Calculated properties

Q: What does MS2 give for Be2CdSe2S (space group Cc) (remark: doubtful: it includes the strain energy of another functional's geometry)?
A: The mixing energy relative to CdBe2S3 and CdBe2Se3 in the Cc structure is 5.495 meV per atom.